Simulation summary

According to PBE, NdNiGa in P-62m has a density of 7.81 g/cm³, an energy above competing phases of 17 meV/atom and a states at Fermi level of 0.91 per eV per atom.
According to PBE, LiMnVF₆ in P-31c has a density of 3.55 g/cm³ and a cohesive energy of 4.69 eV/atom. In experiments on LiMnVF6 (trigonal, LiMnGaF6 type, P321), the density is 3.705 g/cm³ (X-ray density).
At the r²SCAN level, Co(OH)₂ in P2₁2₁2₁ shows a density of 3.00 g/cm³, an energy above competing phases of 61 meV/atom and a cohesive energy of 4.06 eV/atom. In experiments on Co(OH)2 (β, C6 type, P-3m1), the density is 3.81 g/cm³.
According to r²SCAN, CdHfO₃ in R32 has a density of 8.68 g/cm³, an energy above competing phases of 64 meV/atom and a cohesive energy of 5.91 eV/atom.
At the rev-vdW-DF2 level, RbTl₄Br₅ in Cmcm shows a density of 6.30 g/cm³ and an energy above competing phases of 11 meV/atom.
According to r²SCAN, Co₂CuGe₂ in Pmma has a density of 8.62 g/cm³, an energy above competing phases of 25 meV/atom, a cohesive energy of 4.28 eV/atom and a states at Fermi level of 0.41 per eV per atom.
At the r²SCAN level, K₅Ni₂O₆ in C2/m shows a density of 2.73 g/cm³, an energy above competing phases of 139 meV/atom and a cohesive energy of 3.55 eV/atom.
At the r²SCAN level, Gd₂Pt₁₅Cd₃ in R-3m shows a density of 17.85 g/cm³, an energy above competing phases of 49 meV/atom, a cohesive energy of 5.35 eV/atom and a states at Fermi level of 0.99 per eV per atom.